MoNi5 (F-43m)
functional: MACE-MPA-0 (machine-learned potential)
energy of formation: 0.02 eV/atom

Nb3MoWAl (Cm, #8)
functional: HSE12s
calculated band gap: 0.00 eV

La2Ni4AsPN2 (Amm2, #38)
functional: MACE-MPA-0 (machine-learned potential)
volume: 14.1 Å³/atom

Ti2TaMoS8 (Imm2, #44)
functional: r2SCAN+D3(BJ)-ATM
density of states within about 0.4 eV of the Fermi level: 0.362 states/eV per atom

Ir5Rh4 (I4/mmm)
functional: PBEsol
remark: without LO-TO splitting
top optical phonon: 225 cm-1

Cu6SnO8 (Fm-3m, #225), neutral native Cu interstitial (Cu_i), supercell size: 30 atoms
functional: HSE12s
remark: doubtful: the run may have ended in a false, metastable or unconverged electronic or spin state
density of states within about 0.4 eV of the Fermi level: 0.363 states/eV per atom

CoAu2Zn5, (100)-oriented film, about 8 Å thick, orientation given in the ordered crystal's axes, with silver in place of the outermost gold
functional: PBEsol
mean distance to the nearest neighbour: 2.523 Å
height between the outermost atoms: 6.137 Å
distance from a replaced site to the nearest atom of the rest of the film: 2.657 Å

Ba3SnN (P63/mmc, #194), (11-20) surface plane, t_film = 15.1 Å
functional: r2SCAN+SOC
remark: doubtful: it includes the strain energy of another functional's geometry
surface energy: 0.50 J/m2

ordered Ba0.5Sr0.5LaVO4 (Amm2, #38)
functional: PBEsol
density of states within about 0.4 eV of the Fermi level: 0.341 states/eV per atom
spin polarisation near the Fermi level: 57.84 %
largest spin moment on one atom: 1.305 μB

ScRuIn, (10-10)-oriented film, about 11 Å thick, orientation given in the ordered crystal's axes, with cadmium in place of the outermost indium
functional: HSE06
work function: 3.96 eV

Ta2NbGa2 (P4/mbm), (100) surface, 13.7 Å film
functional: r2SCAN+SOC
surface energy: 2.85 J/m2

Y2HfGa2, (100) film, about 14 Å thick (on the ordered crystal's own axes), with Al for the outermost Ga
functional: PBEsol
mean distance to the nearest neighbour: 2.778 Å
height between the outermost atoms: 13.19 Å
distance from a replaced site to the nearest atom of the rest of the film: 2.626 Å

MgY2Pd3 (P4/mmm, #123)
functional: r2SCAN
lattice constant a: 3.429 Å
lattice constant c: 10.02 Å
density: 7.347 g/cm³
mean distance to the nearest neighbour: 2.917 Å
mean distance from Y to its 14 nearest neighbours: 3.181 Å

ordered GaAs0.8Sb0.2 (I-4, #82)
functional: PET-OMat-S+D3(BJ) (machine-learned potential)
shear modulus (Hill average): 37.84 GPa
Young's modulus (Hill average): 94.35 GPa
elastic constant C11: 104.9 GPa
elastic constant C12: 36.44 GPa
elastic constant C13: 44.96 GPa
elastic constant C33: 96.44 GPa

Ti3SiO (Cmcm), (110) surface, 6.0 Å film
functional: PBEsol
surface energy: 2.28 J/m2

Ag2V3S6Te (P-62m), (10-10) surface, 4.7 Å film
functional: SG4
density of states within about 0.2 eV of the Fermi level: 0.578 states/eV per atom

Sc3TlB (R-3m)
functional: r2SCAN
density of states within about 0.4 eV of the Fermi level: 0.855 states/eV per atom

CaMgAuIn (C2/m), (110) surface, 4.1 Å film
functional: LDA
remark: doubtful
density of states within about 0.2 eV of the Fermi level: 0.692 states/eV per atom

tetragonal zircon BiVO4 (I41/amd, #141), Ag atom occupying a vanadium lattice site (Ag_V), site fraction 1/6
functional: WC
remark: doubtful: the moment doesn't fit the electron count, so bands are partly filled on this k-mesh
net spin moment of the cell: 1.111 μB
largest spin moment on one atom: 0.265 μB

Ga2NP (Cm, #8)
functional: HSE06
lattice constant a: 12.95 Å
lattice constant b: 3.528 Å
lattice constant c: 6.100 Å
density: 4.943 g/cm³
mean distance to the nearest neighbour: 2.075 Å
β of the conventional cell: 117.2 °

SrCu2SiS4 (I-42m, #121), (100) surface plane, t_film = 9.2 Å
functional: PET-OMAD-S (machine-learned potential)
surface energy: 0.40 J/m2

4H-SiC
functional: RS-DDH
calculated widest gap near the Fermi level: 3.256 eV
calculated gap between filled and empty levels: 3.256 eV
lab value: band gap 3.26 eV (4H, indirect)

Hf2Te (C2/m, #12)
functional: r2SCAN
lattice constant a: 15.24 Å
lattice constant b: 3.756 Å
lattice constant c: 10.09 Å
density: 11.15 g/cm³
mean distance to the nearest neighbour: 2.931 Å
β of the conventional cell: 90.49 °

LaYCrN4 (P21/m, #11), (110) surface plane, t_film = 7.6 Å
functional: r2SCAN
calculated smallest direct gap: 1.694 eV

ScHfTe4 (P2/m, #10), Ti atom occupying a Hf lattice site (Ti_Hf), site fraction 1/4
functional: optB88-vdW
remark: doubtful: it includes the strain energy of another functional's geometry
substitution energy: 0.47 eV

ScTlGeCl6 (P312, #149), (11-20) surface plane, t_film = 6.7 Å
functional: LDA
ionization energy: 7.06 eV

Mg2GaAl2 (P2/m), (001) surface, 20.7 Å film
functional: HSE06
calculated band gap: 0.00 eV

ScNiP (Pnma), (010) surface, 7.4 Å film
functional: HSE06
electron affinity: 3.68 eV

NaLaHf2O6 (Imm2, #44), Sb atom occupying a Hf lattice site (Sb_Hf), site fraction 1/8
functional: r2SCAN
substitution energy: 8.20 eV

Mn2CuAs2O8 (P-1), (001) surface, 18.5 Å film
functional: HSE12
net moment: 0.85 μB/atom

NaBeSb (P63/mmc, #194), (11-20) surface plane, t_film = 8.3 Å
functional: HSE06
calculated smallest direct gap: 1.860 eV

Pt7PdGe2Si6 (Pm, #6), neutral Pt monovacancy (V_Pt) (site 3 of 7), supercell size: 32 atoms
functional: HSE06
density of states within about 0.4 eV of the Fermi level: 0.194 states/eV per atom